KIn3Cr2VCl12 (P1); r²SCAN; largest atom-resolved magnetic moment 2.78 Bohr magnetons; net magnetization 0.08 T; energy advantage of parallel spin alignment over the best alternative arrangement -8.6 meV per magnetic atom
Ba4Mn4(P2NO6)(P2O7)3 (P1); r2SCAN+U (remark: the magnetic order is undecided); largest atom-resolved magnetic moment 4.18 Bohr magnetons; net magnetization 0.18 T; energy advantage of parallel spin alignment over the best alternative arrangement -1.6 meV per magnetic atom
Ca4Pb4FeAl3V4O24 (P-43m); HSE; largest atom-resolved magnetic moment 3.98 Bohr magnetons; net magnetization 0.00 T; energy advantage of parallel spin alignment over the best alternative arrangement -27 meV per magnetic atom
Sr3LaAl2Ta2O12 (P-4m2); r²SCAN (remark: the magnetic order is undecided); largest atom-resolved magnetic moment 0.16 Bohr magnetons; net magnetization 0.05 T; absolute value of the spin polarization at E_F 79 %